| Crystal | Symmetry | System | Method | Remark | Result |
|---|---|---|---|---|---|
| InRb2CsBr4 | #10 | uniaxial strain ε = +2.4% along [010] | DFT-PBEsol | - | volume 40.4 Å³ per atom |
| GeSi2 | #74 | under biaxial strain of -2% in the (001) plane | HSEsol | - | computed smallest direct gap 1.487 eV |
| SbNO | #9 | - | rev-vdW-DF2 | doubtful: it relaxed to a cell whose proportions differ from the given one's by over 8% | lowest optical phonon at the zone centre (negative if imaginary) 163.7 cm⁻¹ |
| V2WTaC4 | #156 | - | DFT-PBEsol | - | volume 10.0 Å³ per atom |
| Bi3RbCs2Te2SSe3 | #1 | - | DFT-PBEsol | - | transverse speed of sound in a polycrystal 1.649 km/s; elastic Debye temperature 168.5 K |
| SnScMg2 | #123 | - | DFT-r2SCAN | - | lattice constant a 4.356 Å; lattice constant c 4.568 Å; density 4.066 g/cm³; mean distance to the nearest neighbour 3.080 Å |
| AlBN2 | Cm | +0.5% biaxial strain in the (010) plane | DFT-HSE06 | - | computed smallest direct gap 4.009 eV |
| AuAgI2 | #12 | - | DFT-r2SCAN | - | energy of formation -0.27 eV per atom |